Computed values

r²SCAN+rVV10 predicts that (100)-oriented Pt has a workfunction of 5.83 eV.
optB88-vdW//rev-vdW-DF2 predicts that the (211) surface plane of tetragonal NbAl$_{3}$ (niobium trialuminide) in I4/mmm, no. 139 (outer planes as cut: Nb/Al/Al/Al at depths of 0.0/0.4/0.8/1.3 Å, axes: 3.8 × 3.8 × 8.6 Å) (remark: not checked against measurements) has a workfunction of 3.86 eV.